Calculated properties

We ran derived from G₀W₀@HSE06 on Ca2MgHgS4 in I-42m and found that its widening of HSE06's gap by G0W0 is 0.85 eV.
We ran derived from G₀W₀@HSE06 on tetragonal ordered CdTe0.2S0.8 in I-4 and found that its widening of HSE06's gap by G0W0 is 0.43 eV.